First-principles data

compound	space group	observed	functional	remark	formation energy from the elements [eV per atom]
orthorhombic lead selenide	Cmcm, no. 63	PbSe (Fm-3m): formation enthalpy -102.9 kJ/mol (298 K)	revPBE	doubtful: it includes the strain energy of another functional's geometry	-0.47